| Formula | Symmetry | System | Method | Remark | Result |
|---|---|---|---|---|---|
| NaAtO2F2 | Cmcm, #63 | - | r2SCAN + spin-orbit coupling | - | SOC-induced valence-band spin splitting 0.00 meV; valence-band linear Rashba/Dresselhaus spin-splitting coefficient 0.00 eV Å; CB spin splitting 0.00 meV; spin-splitting strength α in the conduction band 0.00 eV Å |
| Ag7Ga5 | C2/m, #12 | - | r2SCAN | - | Im ε_inter at ħω = 0.5 eV 139; Im ε_inter at ħω = 0.75 eV 91; Im ε_inter at ħω = 1 eV 55; Im ε_inter at ħω = 1.25 eV 38; Im ε_inter at ħω = 1.5 eV 29; Im ε_inter at ħω = 2 eV 20 |
| Li2CeThSe4 | P2/m, #10 | - | r2SCAN | - | magnetic moment 0.0 μB per atom |
| CaAlSn | P6_3/mmc, #194 | - | r2SCAN | - | unscreened Drude plasma energy 1.84 eV; lowest principal unscreened plasma frequency 1.52 eV; lowest bulk plasmon energy 12.96 eV; onset of interband transitions 0.44 eV; solar absorptance αs (opaque) 49 %; daylight transmittance of a 10 nm film 15 % |
| TbRhGe2 | Immm, #71 | - | r2SCAN | - | average atomic basin volume of terbium from Bader analysis 17.0 Å3; average atomic basin volume of rhodium from Bader analysis 19.9 Å3; average atomic basin volume of germanium from Bader analysis 19.2 Å3 |
| VSiF6 | R-3, #148 | - | r2SCAN+U | - | Curie temp. 1.0 K; magnetic transition temperature from mean-field theory (MFT) 1.4 K; Weiss temperature θW 1.4 K; width of the magnon spectrum 0.50 meV; spin-wave stiffness constant D 0.85 meV Å²; A_exch 0.01 pJ/m |
| Y2ScAl2 | Immm, #71 | - | r2SCAN | - | average atomic basin volume of yttrium from Bader analysis 19.3 Å3; average atomic basin volume of scandium from Bader analysis 17.1 Å3; average atomic basin volume of aluminum from Bader analysis 35.5 Å3 |
| L12 Pt3In | Pm-3m, #221 | - | r2SCAN | - | C_abs/V of a small sphere in water (400–700 nm) 12 μm²/μm³; C_abs/V of a small sphere in water (700–1350 nm) 4.0 μm²/μm³ |
| BaCu2Ga2 | I4/mmm, #139 | - | r2SCAN | - | per-atom electron population of the occupied Ga(4p) states 2.7; barycentre of the filled part of the Ga 4p band referenced to the Fermi energy -2.28 eV |
| Li2Cu2F5 | P2_1/m, #11 | - | r2SCAN | - | heat of formation -2.2 eV per atom |
| Rb2Ag2HfSe4 | C222, #21 | - | r2SCAN+rVV10 | - | dNN(Hf–Se) 2.53 Å; dNN(Ag–Se) 2.66 Å; dNN(Rb–Se) 3.56 Å |
| SrRhNpO6 | P-31c, #163 | neptunium-237 Mössbauer spectra | r2SCAN | - | Np isomer shift δ (vs. NpAl2) -76 mm/s |
| Na3LaHo2Se6 | C2/m, #12 | - | r2SCAN+rVV10 | - | average volume per atom 26 Å³/atom |
| CuCd2F8 | C2/m | - | r2SCAN | - | separation of the two highest valence bands in the VBM spin channel 0.00 eV |
| Eu2Tl3In | P3m1, #156 | europium-151 Mössbauer spectra | r2SCAN | - | average isomer shift relative to EuF3 -11.1 mm/s |
| zinc indate (ZnIn2O4) | Pnma, #62 | - | r2SCAN shifted to the HSE06 gap | - | refractive index n along [100] at λ = 589 nm 2.07; index of refraction along b at a wavelength of 589 nm 2.03; nc(589 nm) 2.06 |
| Pd2PtSb4 | C2/m, #12 | - | r2SCAN | - | average volume per atom 22 Å³/atom |
| Y2W3Si4 | P2_1/c, #14 | - | r2SCAN | - | g(EF) 0.27 per eV per atom |
| BaMgCdCl6 | P-31c, #163 | - | r2SCAN+rVV10 shifted to the HSE06 gap | - | n(0) 1.71; high-frequency relative permittivity 2.93; real part of the complex refractive index at 589 nm 1.74; Δn(λ → ∞) 0.008; optical anisotropy Δn (589 nm) 0.008; Vd 44 |
| HfFeCo | Imma, #74 | - | r2SCAN | - | wavelength of the reflectance dip 400 nm; reflectance at the dip 53 % |
| Ba2SbO2SBr | P2_1/m, #11 | - | r2SCAN + spin-orbit coupling | - | r2SCAN band gap with spin-orbit coupling 3.01 eV |
| PbSn2GeBr8 | P2/m, #10 | - | r2SCAN + spin-orbit coupling | - | SOC-induced valence-band spin splitting 0.00 meV; valence-band linear Rashba/Dresselhaus spin-splitting coefficient 0.00 eV Å; CB spin splitting 0.00 meV; spin-splitting strength α in the conduction band 0.00 eV Å |
| CH10AlFN2O6P2 | Cmcm, #63 | - | r2SCAN+rVV10 | - | energy separation between the two highest valence bands 0.00 eV |
| Zr5BiP2 | I4/mcm | - | r2SCAN | - | electric field gradient Vzz at Bi 13.4 ×10²¹ V/m²; EFG asymmetry parameter η at the Bi site 0.00; Bi quadrupolar coupling constant CQ (absolute value) 137 MHz; max. NQR freq. (Bi) 22.8 MHz; electric field gradient Vzz at P 1.73 ×10²¹ V/m²; EFG asymmetry parameter η at the P site 0.11 |
| W3Mn20C6 | R-3m, #166 | - | r2SCAN | - | g(EF) 0.61 per eV per atom |
| Sr2MgGa3Ge4 | P-4m2, #115 | - | r2SCAN | metallic, and in good metals electrons carry most of the heat | Pugh ratio (K/G) 2.56; P-wave velocity VP 4.04 km/s; transverse wave speed cT 2.05 km/s; average acoustic velocity 2.29 km/s; Debye temperature 243 K; minimal lattice thermal conductivity (k_min) 0.57 W/m-K |
| HoZn3P3 | P63/mmc | - | r2SCAN shifted to the HSE06 gap | - | n(0) 3.30; high-frequency relative permittivity 10.9; real part of the complex refractive index at 589 nm 4.04; Δn(λ → ∞) 0.036; optical anisotropy Δn (589 nm) 0.022; photon energy at which the direct absorption coefficient reaches 1 μm⁻¹ 2.11 eV |
| MgTiIr2 | Fm-3m, #225 | - | r2SCAN | - | average atomic basin volume of magnesium from Bader analysis 4.6 Å3; average atomic basin volume of titanium from Bader analysis 8.6 Å3; average atomic basin volume of iridium from Bader analysis 22.5 Å3 |
| Sr4Zn2AlSi5 | P-6m2, #187 | - | r2SCAN | - | average volume per atom 24 Å³/atom |
| Ti3Cu2O | P4_132, #213 | - | r2SCAN | - | compression modulus 164 GPa |
| Sr4HgSn2 | R-3m, #166 | - | r2SCAN | - | bandgap (r2SCAN, SOC not included) 0.29 eV |
| HfFeGa | Amm2, #38 | - | r2SCAN | - | magnetic moment 0.2 μB per atom |